HISS+SOC predicts that a neutral iridium monovacancy in rhombohedral Y$_{2}$VIr$_{3}$ in R-3m (simulation box of 24 atoms) has a density of electronic states g(E) within roughly 0.4 eV on either side of the Fermi level of 0.412 states/eV per atom.